crystal & case & functional & remark & result \\
\hline
hydroxylated MgO(111) surface (13.1 bridging OH per nm²) after adsorption of 2.2 HCl per nm² & A = 0.92 nm² per surface cell & HSE06//r2SCAN+rVV10 & - & modification-induced vacuum level shift, measured against the potential deep inside the slab 2.69 eV \\
orthorhombic Hf0.5Zr0.5O2 between W(001) electrodes with 6.0 more O per nm² & W atom (bonded to 1 O at 1.95 Å, 1 N at 2.08 Å and 6 W at 2.72 to 3.32 Å; bonded to the added N; in the electrode's outer plane that the polarization points away from) at N on O's site (1.3 Å outside the electrode's outer plane that the polarization points away from) in a stack & LAK ΔSCF on r2SCAN geometries & atoms' shifts narrowly missed their lab check; one small model of the interface; the stack has a lower, rebuilt form & Fermi-level-referenced W 4f7/2 binding energy (calibrated with one measured line) 31.42 eV; W 4f XPS peak shift on the binding-energy scale, measured from the mean position inside the defect-free electrode 0.39 eV \\